Simulation summary

| Compound | Symmetry | Case | Theory | Remark | Formation energy E_f [eV] |
|---|---|---|---|---|---|
| MgCd2S2Se | Cm, No. 8 | neutral point defect V_S (site 4 of 4), supercell size: 36 atoms, reference: pure elements | r²SCAN+D3(BJ) | doubtful: it includes the strain energy of another functional's geometry | 3.80 |
| CaBi2RuO6 | R3, No. 146 | neutral point defect Ca_Bi (site 2 of 2), supercell size: 30 atoms, reference: pure elements | SevenNet-l3i5 (machine-learned potential) | - | -3.88 |
| NiCu | P6_3/mmc, No. 194 | neutral point defect V_Ni, Cu-rich environment, 36 atoms per supercell | SevenNet-l3i5 (machine-learned potential) | - | 1.22 |
| Mg3CdZn2S6 | Cm, No. 8 | neutral point defect V_Mg (site 2 of 3), supercell size: 36 atoms, reference: pure elements | r2SCAN meta-GGA | - | 6.45 |
| TiTaCo3Cu | R3m | neutral Ti-on-Ta antisite, 24-atom cell, from the pure elements | PET-OMat-S (machine-learned potential) | - | -0.36 |
| Sc5SbTe4 | I4/m, No. 87 | neutral point defect C_i, supercell size: 30 atoms, reference: pure elements | r²SCAN+SOC | doubtful: it includes the strain energy of another functional's geometry | 1.58 |
| Ta2NbMoS8 | Pmm2, No. 25 | neutral point defect V_S (next to 2 Nb and 1 Ta), supercell size: 24 atoms, reference: pure elements | r²SCAN+rVV10 | - | 2.75 |
| InGaAl4P6 | P3m1, No. 156 | neutral point defect Al_In, supercell size: 48 atoms, reference: pure elements | DFT-LDA | doubtful: it includes the strain energy of another functional's geometry | -0.87 |
| Y4Rh3Au | P4/mmm | neutral Y-on-Rh antisite (site 2 of 2), 32-atom cell, from the pure elements | r2SCAN meta-GGA | doubtful | 3.46 |
| WMoRu6 | P-3m1, No. 164 | neutral point defect Mo_W, supercell size: 48 atoms, reference: pure elements | PET-OMAD-S (machine-learned potential) | - | 0.04 |
| InGa7P8 | Amm2 | neutral Ga vacancy (site 3 of 4), 32-atom cell, from the pure elements | HSE06 hybrid DFT | doubtful: it includes the strain energy of another functional's geometry | 5.27 |
| HgZnS2 | R3m, No. 160 | neutral point defect V_S (next to 1 Hg and 3 Zn), supercell size: 28 atoms, reference: pure elements | r2SCAN meta-GGA | doubtful: two programs disagree under PBEsol | 2.05 |
| Mn2CrGeS6 | R3, No. 146 | neutral point defect Cu_i, supercell size: 30 atoms, reference: pure elements | HSE06 hybrid DFT | doubtful: it includes the strain energy of another functional's geometry | -0.30 |
| SrCa8Sb6 | R-3, No. 148 | neutral point defect Ar_i, supercell size: 30 atoms, reference: pure elements | DFT (PBEsol) | doubtful: it relaxed to a cell whose proportions differ from the given one's by over 8% | 1.12 |
| RhPdCu6 | P4/mmm, No. 123 | neutral point defect Rh_Cu (next to 8 Cu, 2 Pd and 2 Rh), supercell size: 32 atoms, reference: pure elements | r²SCAN+SOC | doubtful: it includes the strain energy of another functional's geometry | 0.39 |
| TiSi3O8 | C2, No. 5 | neutral point defect Si_i, supercell size: 24 atoms, reference: pure elements | SevenNet-0 (machine-learned potential) | - | 3.38 |
| HfNiSi | R-3m, No. 166 | neutral point defect V_Ni (7-fold site), supercell size: 36 atoms, reference: pure elements | HSE06 hybrid DFT | doubtful: it includes the strain energy of another functional's geometry | 1.61 |
| Hf6NS | P-31c, No. 163 | neutral point defect V_N, supercell size: 32 atoms, reference: pure elements | DFT (PBEsol) | - | 3.94 |
| Ni3N | P6322 | neutral N vacancy, 24-atom cell, N-rich | HSE06 hybrid DFT | doubtful: it includes the strain energy of another functional's geometry | 0.88 |
| HfGe4SiN8 | R3m, No. 160 | neutral point defect V_N (next to 4 Ge), supercell size: 28 atoms, reference: pure elements | revTPSS | doubtful: it includes the strain energy of another functional's geometry | 2.53 |
| YCuSi | P4/nmm, No. 129 | neutral point defect V_Cu, supercell size: 24 atoms, reference: pure elements | SevenNet-0 (machine-learned potential) | - | 0.98 |
| PtPd5 | C2/m | neutral Pd vacancy (site 3 of 3), 36-atom cell, Pt-rich | DFT (PBEsol) | - | 1.47 |
| Zr3Mn8Ga | P3m1, No. 156 | neutral point defect V_Mn (next to 6 Mn), supercell size: 36 atoms, reference: pure elements | DFT (PBEsol) | - | 2.03 |
| Sr2AuIn6 | P-3 | neutral Sr vacancy, 27-atom cell, from the pure elements | DFT (PBEsol) | - | 2.29 |